Computed values

## ruthenium (P6_3/mmc, hexagonal), Cl-H complex (off-center substitutional Cl at the Ru site, interstitial H), 96-site supercell, 3.47 Å apart, sharing no host neighbours, Cl beside 3 Ru, H beside 6 Ru
RPBE on rescaled r²SCAN geometries results
remark: not checked against measurements; may include binding to the vacancy beside Cl
binding energy (positive if they attract): 0.062 eV